Simulation summary

At the HSE06-D3(BJ)//r2SCAN+rVV10 level, the reaction Al* + 3 F* + 3 SiI4(g) → Al vacancy + AlI3(g) + 3 SiFI3(g) at a top Al atom (originally bonded to 6 F) on α-AlF3(01-12) at the hexacoordinated surface site (periodic surface cell, 1.92 nm² in area) (remark: r2SCAN+rVV10 missed its lab check on which materials etch) shows a ΔE_overall per atom removed of 4.74 eV.

According to r2SCAN-D4//ωB97X-D3(BJ), the gas-phase dissociative electron attachment e⁻ + ScH(iPr)2 → Sc(iPr)2⁻ (rearranged) + H (remark: not checked against measurements) has a thermochemical threshold at 0 K of 2.55 eV.

According to r2SCAN+rVV10, a lone Na adatom on the H-terminated 4H-SiC(0001) surface, one H per top-layer Si (remark: this method missed its lab check on metal adatoms; may depend on the cell and k-mesh) has an energy of adsorption from the free atom (negative for stable adsorption) of -0.244 eV.

At the rev-vdW-DF2 level, the band of the Hf-Cl stretch of Cl bonded to Hf (the higher in wavenumber of 2 such; one mode per cell) at the reacting site after the step Ta-O-H* + HfCl4 → Ta-O-HfCl3* + HCl (earlier: TaCl5 binds at O-H and loses Cl as HCl, then H2O replaces the grafted group's Cl with OH, releasing HCl (four times)) on Q³ α-cristobalite SiO2(101) surface (4.9 SiOH nm⁻²) (computational cell 1.6 nm² in area) (remark: not checked against measurements; the product may have lower forms; less sure, as it couples to atoms that were held) shows an infrared band strength per cell for out-of-plane polarisation of 6.4 km/mol.

According to PBEsol on rescaled r2SCAN geometries, S trapped at a vacancy of Ta in TaN (space group P-6m2) (S next to 2 N, including the vacancy's formation, S taken from H2S with release of H2, removed Ta referred to the pure element) (remark: not checked against measurements) has an energy of solution ΔE_sol (ZPE not included) of 6.04 eV and a solution energy E_sol with r²SCAN ZPE of 5.96 eV.

At the LC-ωPBE-D3(BJ)/SMD//B3LYP-D4 level, the Hf–O scission reaction between HCl and a water-solvated hafnium silicate cluster (HfF3-OSi(OH)3) (route starting with metal binding of the new group, in 1 M pre-associated etchant with 3 extra explicit solvent waters) (remark: this method missed its lab check; includes the metal's uptake of water; the metal may hold too few waters; forms with a further bridge, which can be much lower, were left out) shows a free energy of the pre-reaction complex with respect to the isolated reactants at 25 °C of -75.1 kJ mol⁻¹, a free energy of the Hf–Cl bond-forming transition state TS1 relative to the isolated reactants at 25 °C of -33.2 kJ mol⁻¹, a relative free energy ΔG of IM1 at 25 °C (bond still intact, new ligand other than water at the metal centre, separated reactants taken as zero) of -63.3 kJ mol⁻¹, a Gibbs free energy change at 25 °C from the separated reactants to the second intermediate, with the bond intact and a new non-water ligand on the metal center of -68.9 kJ mol⁻¹ and a Gibbs free energy of TS3 (Hf-O bond cleavage) relative to the separated reactants at 25 °C of -48.0 kJ mol⁻¹.

According to DD-PBE0 on HSE06 geometries, a pair made of a vanadium interstitial and a substitutional Au dopant in Si-I (charge -1, spin 3/2, about C3v symmetry, nucleus: Si with 4 Si at 2.35 to 2.36 Å, 6.09 Å from the atom with the most spin, mean of 6 alike) (remark: sensitive to the k-mesh; the isotropic part lacks core polarization) has an isotropic ²⁹Si hyperfine parameter A_iso of 2.72 MHz and a ²⁹Si anisotropic hyperfine parameter b (with A∥ = a + 2b) of 0.35 MHz.

At the r2SCAN+rVV10//rev-vdW-DF2 level, the reaction AlH(CH3)2* → AlH(CH3)* + CH3* on Al-terminated γ-TiAl(110) precovered with 4.4 N(CH3)2 per nm² (slab area 1.37 × 10⁻¹⁴ cm² per cell) (remark: the same calculation in rev-vdW-DF2 missed its lab check on clean surfaces' barriers; the layer rearranges into a higher form than its reference, and a lower one may exist; an adsorbed state may be short-lived; only an estimate, as no saddle converged; the slab's lower magnetic state isn't used; further bonds break past the saddle) shows an activation energy from the adsorbed reactant of 0.65 eV.

At the PBEsol on HSE06 geometries level, a Zn–Ge defect pair (Zn_Al–Ge_Al) in corundum (Al2O3) (charge -1, spin 1/2, about C3 symmetry, nucleus: Al with 6 O at 1.83 to 2.00 Å, 3.46 Å from the atom with the most spin, mean of 3 alike) (remark: this charge is never the stable one; the isotropic part lacks core polarization) shows a ²⁷Al isotropic hyperfine coupling constant of 10.2 MHz and a ²⁷Al anisotropic hyperfine constant b (A∥ = a + 2b) of 0.64 MHz.

At the r2SCAN meta-GGA level, interstitial P in TiAl3 (space group I4/mmm) (most stable site, P next to 5 Al and 4 Ti, host Al displaced off the lattice sites) shows a smallest ħω of the three localized P modes in a rigid host lattice of 37 meV, an intermediate ħω of the three localized P modes in a rigid host lattice of 37 meV and a highest vibrational mode energy ħω of P (host atoms fixed) of 44 meV.

According to PBEsol on r2SCAN geometries, vacancy-assisted Y migration in ZrN (space group Fm-3m, no. 225) (Zr-site substitutional–vacancy pair, vacancy also on the Zr site) (remark: the same calculation in r2SCAN missed its lab check) has an Ea for diffusion at constant cv of 4.52 eV.

According to HSE06 (partly with r2SCAN force constants) + T-matrix, interstitial Al in diamond-cubic Ge (space group Fd-3m) (charge +1) (remark: not checked against measurements; from a small supercell, whose images affect the defect strongly) has a lowest phonon scattering resonance frequency (sharp or broad) from phase-shift analysis of 4.3 THz.

At the r2SCAN+rVV10//rev-vdW-DF2 level, the W(110) surface reaction step WCl6(s) + AlH3(s) → WCl5(s) + AlH3Cl(s), with (s) denoting an adsorbed surface species (remark: the same calculation in rev-vdW-DF2 missed its lab check; close to its periodic image, so may depend on the cell's size; the path may rise further; only an estimate, as no saddle converged; further bonds break past the saddle) shows an E_act vs. separately adsorbed reactants of 0.47 eV.

According to PBEsol ΔSCF on r2SCAN geometries, a vacancy–N defect pair (v_Se–N_Se) in zinc-blende ZnSe (charge -1, atom: Se with 4 Zn at 2.44 to 2.55 Å, 3.9 Å from the defect) (remark: such values missed their lab check, which had only other elements) has a Se 3d core-level shift relative to the perfect crystal of -0.38 eV.

According to r2SCAN meta-GGA, Co substituting for Si at the coincidence interface of C54 TiSi2(001) with Si-terminated 3C-SiC(111) (substituting on the most open Si site, one solute atom per 0.59 nm², matched at 3:7 surface cells, rotated by 10.7°, SiC strained by 1.6% and 1%, with a the shortest axis and c the longest) (remark: not checked against measurements; an idealized interface, with no sites tried inside the SiC) has a segregation energy E_seg (zero: solute substituting in bulk TiSi2, negative: bound) of -2.53 eV.

At the r2SCAN+rVV10 level, a bilayer of α-In2Se3-type Al2Te3 (fourfold side down) in AbBcA BaAcB stacking (sites lettered from the bottom, anions in capitals) (remark: not checked against measurements; rough, as the gap is nearly or fully closed) shows a vacuum-aligned VBM (top-side vacuum, at fractional distance 0.26 from Γ to M) of -5.858 eV, a share of the VBM partial charge density in layer 1 from the bottom of 0.00 %, a share of the VBM partial charge density in layer 2 from the bottom of 100 %, a M-valley conduction band edge Ec relative to the vacuum level on the upper side of -5.800 eV, a CBM weight on layer 1 from the bottom of 97 % and a CBM weight on layer 2 from the bottom of 3 %.

At the HSE06 hybrid DFT level, an O vacancy near the interface of amorphous Al2O3 on bixbyite In2O3(001) (at a depth of 5.1 Å in amorphous Al2O3 from interface 2, 3-fold coordinated by Al) (remark: one site in one model; one charge is only metastable; a nearby site is lower; a lower state of another sort isn't counted; the defect moves or rebonds away from this site; a lower structure may be missing; this method missed its lab check) shows a Fermi level above the amorphous Al2O3 VBM at which charge states +2 and 0 have equal formation energy of 3.87 eV and an energy from the +2/0 transition level up to the amorphous Al2O3 CBM of 1.56 eV.

At the r2SCAN+rVV10//rev-vdW-DF2 level, CF3C(O)2CC(CF3)O* → CC(CF3)O* + CF3C(O)O* on Rh(100) (remark: not checked against measurements) shows an energy change of the surface reaction, each species adsorbed on its own of -0.51 eV.

At the HSE06 hybrid DFT level, a near-interface Ga vacancy, SiO2 on the polar faces of GaN (d = 5.9 Å from interface 1 into GaN, (0001) Ga-face of GaN abutting SiO2, NN: 4 N) (remark: one site in one model) shows a M_tot (spin) for charge state -2 of 1 μ_B, a shortest N-N distance across the vacancy in charge state -2 of 3.43 angstrom and a max. Hirshfeld spin per atom (N, q = -2) of 0.75 μ_B.

At the harmonic transition-state theory on optB88-vdW//rev-vdW-DF2 level, the reaction CoCp(CO)2* → Co(CO)2* + (Cp)* on Co/Si-terminated CoSi(100) precovered with 1.9 (Cp) per nm² (slab area 1.56 × 10⁻¹⁴ cm² per cell) (remark: the same calculation in rev-vdW-DF2 missed its lab check on clean surfaces' barriers; the barrier may be far too high, as the path may not begin at the reactant's lowest pose; may be too fast, as any rise to the separated fragments isn't counted) shows a log10 of the unblocked reaction probability per gas-surface encounter at 300 °C (no blocking by the layer) of 0.0.

According to PBEsol on r2SCAN+rVV10 geometries, free-standing wz-GaN(10-10) (bulk space group P6_3mc, thickness of 6 cation layers) (2x1 cell, bare film, Sc-doped at 1 Ga sites, cell area 33 Å², dopants in the 2nd cation layer) (remark: the same calculation in r2SCAN+rVV10 missed its lab check) has an E_seg relative to the middle of the film (negative means favorable) of -0.031 eV per Sc.

According to HSE06 ΔSCF on r2SCAN+rVV10 geometries, a C atom (bonded to 3 H and N) of intact adsorbed HNEtMe on (-111)-oriented monoclinic HfO2 after surface hydroxylation (2.3 × 10¹⁴ terminal and 2.3 × 10¹⁴ bridging OH groups/cm²) (adsorbate coverage of 0.76 per nm²) (remark: not checked against measurements) has a core-level C 1s binding-energy shift (relative to C bonded to 3 H and N in gaseous HNEtMe) of -0.71 eV.

At the harmonic transition-state theory on optB88-vdW//rev-vdW-DF2 level, the reaction N2H4* → 2 NH2* on Ir(111) precovered with 1.9 acac per nm² (1.61 nm² cell, acac: acetylacetonate) (remark: the same calculation in rev-vdW-DF2 missed its lab check on clean surfaces' barriers) shows a log₁₀ of the forward rate constant kf (s⁻¹) at 200 °C of 11.0, a log₁₀ of the forward rate constant kf (s⁻¹) at 300 °C of 11.2, a log₁₀ of the forward rate constant kf (s⁻¹) at 400 °C of 11.3 and a log10(k_rev/s⁻¹) at 300 °C, per site at unit coverages of 3.1.

At the r2SCAN ΔSCF on r2SCAN+rVV10 geometries level, a surface Si atom (bonded to 3 N, and to Ru of the adsorbate; 0.5 Å above the adsorbate-free surface's top heavy atom) beside intact adsorbed RuCp2 on clean β-Si3N4(10-10) slab (adsorbate coverage of 0.76 per nm²) (remark: its lab check passed, but had no case like this) shows a Si 2p3/2 core ionization energy (relative to the vacuum level of the surface with no adsorbate, calibrated using one experimental peak) of 107.43 eV, a silicon 2p3/2 core-electron binding energy shift (ΔCEBE) from the same level in the substrate of 0.04 eV, an initial-state Si 2p3/2 chemical shift referenced to the substrate signal of 0.46 eV and a Si 2p3/2 core-level shift from the substrate line (final-state part only) of -0.42 eV.

At the r2SCAN meta-GGA level, an O atom (bonded to 4 Zn; 2.56 Å from the defect) at an O vacancy holding two H (charge +2; as one H on metal and a hydroxyl; the missing O was bonded to 4 Zn; nearest metals Zn at 1.8 Å, Zn at 1.9 Å, Zn at 2.1 Å, Zn at 2.4 Å and Zn at 3.4 Å) in amorphous Ga-Zn oxide (Ga:Zn = 1:2) (remark: such values missed their lab check; a learned potential made the glass; the sign means little, as η is near 1) shows an oxygen-17 quadrupolar coupling C_Q of 2.01 MHz and a η (EFG) of 0.92.

At the transition-state theory with Eckart tunneling on PW6B95-D3(BJ)//ωB97X-D3(BJ) level, the gas-phase reaction between HfF4 and GeH3 yielding HfF3 and GeH3F by abstraction (remark: not checked against measurements; strong spin-orbit coupling is left out) shows a common logarithm of the high-pressure limiting rate coefficient in cm³ molecule⁻¹ s⁻¹ at 100 °C of -26.5, a common logarithm of the high-pressure limiting rate coefficient in cm³ molecule⁻¹ s⁻¹ at 200 °C of -23.0, a common logarithm of the high-pressure limiting rate coefficient in cm³ molecule⁻¹ s⁻¹ at 300 °C of -21.0 and a common logarithm of the high-pressure limiting rate coefficient in cm³ molecule⁻¹ s⁻¹ at 400 °C of -19.7.

According to harmonic transition-state theory on r2SCAN+rVV10//rev-vdW-DF2, O2* → 2 O* over diene-covered Ru(10-15) at a dmbd density of 1.2 nm⁻² (1.69 nm² cell, dmbd: 2,3-dimethylbutadiene) (remark: the same calculation in rev-vdW-DF2 missed its lab check on clean surfaces' barriers; an adsorbed state may be short-lived; it may split as it lands) has a log₁₀ of the forward rate constant kf (s⁻¹) at 200 °C of 12.7, a log₁₀ of the forward rate constant kf (s⁻¹) at 300 °C of 12.8 and a log₁₀ of the forward rate constant kf (s⁻¹) at 400 °C of 12.8.

According to r2SCAN molecular dynamics, one impact of a neutral 50 eV Ar atom on Mo(110)(2×1)-O at half-monolayer coverage, threefold-hollow sites (incidence at 75° to the normal, projectile path 1.77 Å from O raised 1.1 Å above the top and 0.94 Å from O raised 1.1 Å above the top, 0 K slab, depths from the highest atom of the host, negative above it) (remark: one trajectory, not a mean) has a projectile depth at 25.9 fs of -3.44 angstrom, a projectile depth at 30.1 fs of -3.27 angstrom, a projectile depth at 60 fs of -2.58 angstrom, a projectile depth at 71.3 fs of -2.49 angstrom, a projectile depth at 86.7 fs of -2.75 angstrom and a projectile depth at 122.5 fs of -3.75 angstrom.

At the HSE06 hybrid DFT level, Be on B's site next to a vacancy of B in h-BN (space group P63/mmc) (at the measured lattice, charge -1, spin 1/2, about C1 symmetry, nucleus: Be with 3 N at 1.58 to 1.75 Å, part of the defect, 2.77 Å from the atom with the most spin) shows an A_iso(⁹Be) of 0.09 MHz, an axial hyperfine constant (A∥ − a_iso)/2 of the ⁹Be nucleus of -0.46 MHz, a beryllium-9 nuclear quadrupole coupling constant (NQCC) of 1.98 MHz, a quadrupole asymmetry parameter of 0.21, a site spin magnetisation (Voronoi-cell integration) of 0.000 electrons and a p-orbital spin population in the atom's PAW sphere of 0.001 electrons.

According to r2SCAN+rVV10, the reaction GaCl3(g) → GaCl2* + Cl* (dissociative adsorption; GaCl2 goes to the P atom and Cl to the In atom) at two bonded surface atoms (bare In and bare P) on clean InP (111)A substrate with the (2×2) surface structure (slab model with a 1.80 nm² lateral cell) (remark: this method missed its lab check on barriers) has an activation barrier relative to the adsorbed state of 0.13 eV and an ETS relative to separated reactants of -2.06 eV.

At the r2SCAN meta-GGA level, interfacial Pt in the Rh(111)/Al2O3(0001) coincidence interface (alpha polymorph of Al2O3, Al-terminated) (1 solute per 0.75 nm², 3:1 surface unit cell match, twist angle 30°, Al2O3 strain -2.2% and -2.2%) (remark: this method missed its lab check; an idealized interface, with no sites tried inside the Al2O3; the cell's two interfaces act on each other across the thin layer; the host has moments that may be an artifact) shows a free-surface minus interface segregation energy per solute atom (Rice-Wang, negative = embrittling), with the solute on the Rh fracture surface of -0.38 eV and a solute-induced change in work of separation, with the solute on the Rh side after fracture of -0.08 J/m².

At the HSE06 on r2SCAN geometries level, a Zn atom (bonded to 4 O; 3.67 Å from the defect) at an O vacancy holding one H (charge +1; as H on metal; the missing O was bonded to 4 Zn; nearest metals Zn at 1.9 Å, Zn at 2.0 Å, Zn at 2.1 Å, Zn at 2.7 Å and Zn at 3.4 Å) in a-InZnO (In:Zn = 1:3) (remark: such values missed their lab check; a learned potential made the glass) shows a ⁶⁷Zn NQCC (C_Q) of -13.9 MHz.